Simulation summary

compound	space group	functional	remark	formation enthalpy [eV atom⁻¹]
Cd2KMg2P3	R-3m, no. 166	PET-OMat-S (machine-learned potential)	-	-0.45
CaCd2O3	P-3m1, no. 164	MACE-MPA-0 (machine-learned potential)	-	-1.82
V2In	I4/mmm	HSE	-	-0.04
Ca4I5P	C2/m, no. 12	GGA-PBEsol	-	-1.72
LuMg2Y3	P4/mmm, no. 123	optB86b-vdW	doubtful: it includes the strain energy of another functional's geometry	-0.04
BiBr2I4Na2Tl	P1, no. 1	vdW-DF-C09	doubtful: it includes the strain energy of another functional's geometry	-1.23
Cd3Hg2Te5	I-4m2, no. 119	LDA+SOC	doubtful: it includes the strain energy of another functional's geometry	-0.25
Cd2Mg4S3Te3	P1, no. 1	PET-OMAD-S+D3(BJ) (machine-learned potential)	-	-0.87
NaInSi	P4/nmm	WC	-	0.04
Li2MgPbSe4	I-4, no. 82	SevenNet-l3i5 (machine-learned potential)	-	-0.82
AlCaInTe4	P4/nbm, no. 125	MACE-MPA-0 (machine-learned potential)	-	-0.76
Be4Br6ICl	P1	rVV10	-	-1.23